DFT results

r2SCAN+rVV10 predicts that BeP2 (space group C2/c) has a m*_DOS,e of 1.30 m₀, a hole DOS mass of 0.92 m₀, a smallest vertical gap to the next band up among states near the conduction band edge of 0.06 eV, a lightest principal electron mass of 0.39 m₀, a largest principal value of the conduction-band effective mass tensor of 0.57 m₀ and an energy separation between the CBM and the opposite-spin conduction band edge of 0.00 eV.